Computed values

With PBEsol ΔSCF on r²SCAN+rVV10 geometries, we obtain for an F atom (bonded to B, and to Zn of the surface; one of 2 alike) of intact adsorbed BF3 on hydroxylated wz-ZnO(0001) (5.6 μ-OH nm⁻²) (0.92 nm⁻² coverage) (remark: its lab check passed, but had no case like this; the slab has an unscreened polarization field; the slab's own field lowers the top's lines by roughly 0.2 eV against the substrate's; a bond of the surface opens) a F 1s binding energy (referenced to the vacuum level of the adsorbate-free surface, calibrated to one measured line) of 689.28 eV.

Calculations on a surface F atom (bonded to Hf; 1.7 Å below the adsorbate-free surface's top heavy atom) beside intact adsorbed AsH3 on F-terminated amorphous HfO₂ (6.7 F nm⁻²) (0.84 nm⁻² coverage) with HSE06 ΔSCF on r²SCAN+rVV10 geometries (remark: its lab check passed, but had no case like this; one small patch, and a learned potential made the glass; the surface is metastable, as it has a lower form; a bond of the surface opens) yield a F 1s binding energy (referenced to the vacuum level of the adsorbate-free surface, calibrated to one measured line) of 690.30 eV.